Q: What does PET-MAD (a learned potential, grain ang: 16, relaxed ang: 12) give for a (10-15) GB in Ru with C occupying interstitial sites 1 and 3 and O substituting for Ru at the compressed site?
A: The E_seg per defect is -1.24 eV, the boundary energy γ is -0.114 J/m^2 and the excess volume is 0.699 angstrom.

Task: estimate the r²SCAN result for the second structural variant of the Σ19(116) boundary in copper with oxygen segregated to interstitial position 1.
Answer: E_seg per defect -0.911 eV, boundary energy γ 0.467 J/m^2, excess volume 0.354 angstrom and specific GB resistivity γ 0.3243 fΩ m²

Q: What does r²SCAN give for a Σ19 grain boundary on the (116) plane of molybdenum with oxygen in interstitial hole 2?
A: The E_seg per defect is -2.37 eV, the boundary energy γ is 0.906 J/m^2, the excess volume is 0.385 angstrom and the specific GB resistivity γ is 0.9264 fΩ m².

Q: What does r2SCAN (our DFT code, relaxing) give for a Σ3(111) grain boundary in Cu with C in hole 2 and C in hole 3 and its roomy atom taken out and its tight atom taken out, in a 2-fold cell?
A: The E_seg per defect is -0.777 eV, the boundary energy γ is -1.10 J/m^2, the excess volume is 4.04 angstrom and the specific GB resistivity γ is 2.293 fΩ m².

Task: estimate the PET-MAD (a learned potential, grain ang: 18, relaxed ang: 13) result for Cu Σ11(113) GB + B_i (site 1) + H_i (site 2).
Answer: E_seg per defect -0.376 eV, boundary energy γ -0.794 J/m^2 and excess volume 0.683 angstrom

Task: estimate the r²SCAN result for a (20-23) grain boundary in Ru with S in hole 1 and C in hole 3 and S for its roomy atom and its tight atom taken out.
Answer: E_seg per defect -1.67 eV, boundary energy γ -0.304 J/m^2, excess volume 1.48 angstrom and specific GB resistivity γ 1.041 fΩ m²

Task: estimate the PET-MAD (a learned potential) result for the Ru (10-15) GB with S at both interstitial site 1 and the large-volume substitutional site.
Answer: E_seg per defect -0.873 eV, boundary energy γ 0.827 J/m^2 and excess volume 0.928 angstrom

Q: What does PET-MAD (a learned potential) give for a Σ = 11 (113) CSL boundary in iridium (2-fold simulation cell) with one H atom in each of voids 1 and 2, F in place of the loosely packed Ir atom and B in place of the tightly packed one?
A: The E_seg per defect is -0.596 eV, the boundary energy γ is -1.10 J/m^2 and the excess volume is 1.40 angstrom.

Q: What does PET-MAD (a learned potential) give for a (10-13) grain boundary in Ru, second form, with its roomy atom taken out?
A: The E_seg per defect is 0.293 eV, the boundary energy γ is 2.75 J/m^2 and the excess volume is 0.620 angstrom.

Q: What does LDA (Quantum ESPRESSO, on a learned potential's structure) give for the Ru(11-22) GB with C_i at site 1?
A: The E_seg per defect is -1.06 eV.

Q: What does LDA (Quantum ESPRESSO, on a learned potential's structure, mesh ang: 38) give for a Σ11(113) grain boundary in Cu with substitutional S at the loose site in a 3-fold supercell?
A: The E_seg per defect is -0.244 eV.

Q: What does PET-MAD (a learned potential) give for a Σ9(114) boundary in molybdenum with sulfur atoms in interstices 1 and 2 and a third replacing the host atom at the tightly packed site?
A: The E_seg per defect is -1.94 eV and the excess volume is 2.49 angstrom.

Q: What does PET-MAD (a learned potential) give for Mo Σ13(134) GB + C_i (site 1) + S_Mo (tight site)?
A: The E_seg per defect is -1.38 eV, the boundary energy γ is -0.00959 J/m^2 and the excess volume is 0.726 angstrom.

Task: estimate the PET-MAD (a learned potential) result for a Σ5(310) grain boundary in Mo with C at interstitial site 1, O at interstitial site 3 and substitutional C at the tight site.
Answer: E_seg per defect -1.71 eV and excess volume 1.27 angstrom

Task: estimate the PET-MAD (a learned potential) result for the Cu Σ11(113) grain boundary with Si substituted at the tight site.
Answer: E_seg per defect 0.262 eV, boundary energy γ 0.74 J/m^2 and excess volume 1.24 angstrom

Q: What does PET-MAD (a learned potential) give for the S-doped Rh Σ5(210) grain boundary (substitution at the loose site)?
A: The E_seg per defect is -2.14 eV and the excess volume is 0.957 angstrom.